Calculated properties

Crystal; Symmetry; experiment; Functional; Result
KBr₂(ClO₂); C2, monoclinic; -; r²SCAN; formation energy -0.49 eV per atom
Cs₂K₂CdP₂; R3̄m, rhombohedral; -; r2SCAN+rVV10; "mass density 3.07 g/cc; energy relative to competing phases 8 meV/atom; atomization energy per atom 2.15 eV per atom"
Ca4Hg3Zn4F18; P-1; -; r²SCAN; formation energy -2.96 eV per atom
SrPt₂Si₂; P4/nmm, tetragonal; -; r2SCAN+rVV10, from the optical spectrum; free-carrier plasma frequency ωp 4.93 eV
Ba₂Au₃Zn; P6̄m2, hexagonal; -; PBE; formation energy -0.66 eV per atom
NaPd₂Si₂; I4/mmm, tetragonal; -; r²SCAN; formation energy -0.50 eV per atom
AcBr₃; P6₃/m, hexagonal; density 5.85 g/cm³ (printed as specific gravity); r2SCAN+rVV10; "mass density 5.82 g/cc; energy relative to competing phases -432 meV/atom; atomization energy per atom 4.46 eV per atom"
MgCuGa; P6₃/mmc, hexagonal; -; PBEsol; "mass density 5.62 g/cc; electronic density of states at the Fermi level N(EF) 0.29 per eV per atom"